Formula; Case; Functional; Remark; Impurity segregation energy from substitutional solution in bulk molybdenum, energetically most favourable site (negative if bound) [eV]
vanadium at the Σ5 (210)[001] symmetric tilt grain boundary in bcc molybdenum; one solute atom per 0.89 nm²; RPBE; the same calculation in r2SCAN missed its lab check; 0.01
argon at the coincidence-lattice interface between the (001) faces of Mo and TiN; one solute atom per 0.79 nm², matched at 8:9 surface cells, rotated by 45°, TiN strained by -0.7% and -0.7%; PBEsol; "not checked against measurements; an idealized interface, with no sites tried inside the TiN"; -3.27